Computed values

transition-state theory on r2SCAN+rVV10 gives Ir/Cu(111) (single adatom, 3% biaxial compression) (remark: not checked against measurements) a site-to-site jump frequency per path along the easiest direction at 25 °C of 4.1e+10 s⁻¹ and a site-to-site jump frequency per path along the easiest direction at 100 °C of 8.9e+10 s⁻¹. transition-state theory on RPBE with r2SCAN+rVV10's prefactor gives Ru/Ru(0001), single adatom (remark: the same calculation in r2SCAN+rVV10 missed its lab check on barriers; functionals disagree on its spin) a site-to-site jump frequency per path along the easiest direction at 25 °C of 4400 s⁻¹, a site-to-site jump frequency per path along the easiest direction at 100 °C of 260000 s⁻¹, a site-to-site jump frequency per path along the easiest direction at 250 °C of 2.8e+07 s⁻¹ and a site-to-site jump frequency per path along the easiest direction at 400 °C of 3.7e+08 s⁻¹.